Simulation summary

Compound & Symmetry & Method & Bulk modulus [GPa] \\
\hline
Ba$_3$BiO & No. 221 & r²SCAN & 41 \\
NaAsTe$_2$ & No. 166 & r2SCAN+rVV10 & 37 \\
alpha-CaAlF$_5$ & - & r2SCAN+rVV10 & 86 \\
K3BaNb4O12 & Im-3m & r2SCAN+rVV10 & 198 \\
ScNbNi$_2$Pb$_2$ & No. 160 & r²SCAN & 118 \\
Ag$_2$GeS$_3$ & No. 14 & r²SCAN & 39 \\
VPd$_6$Al & No. 123 & GGA-PBEsol & 205 \\
NiVO$_4$ & No. 15 & r²SCAN & 98 \\
rock-salt PrBi & - & r2SCAN+rVV10 & 56 \\
CaCu$_3$Zn$_2$ & No. 191 & r²SCAN & 91 \\
Ca2Cr2O5 & Ima2 & r2SCAN+U & 140 \\
ThCo$_2$Ge$_2$ & No. 139 & r²SCAN & 143 \\
ScTiN$_2$ & No. 141 & r²SCAN & 252 \\
ScIrSb & No. 62 & r²SCAN & 145 \\
BaCuScTe$_3$ & No. 63 & r2SCAN+rVV10 & 45 \\
Ta3FeRu2 & Cmmm & r²SCAN & 250 \\